Simulation summary

When Ir7Cd in Fm-3m (on the lattice of Ir7Ga) is calculated with HSE06 (remark: doubtful), the average DOS within approximately ±0.2 eV of the Fermi level is 0.517 states/eV per atom.

We ran HSE06 on PbGeAs₂ in I4̄2d (4 GPa) and found that its computed E_g is 0.00 eV.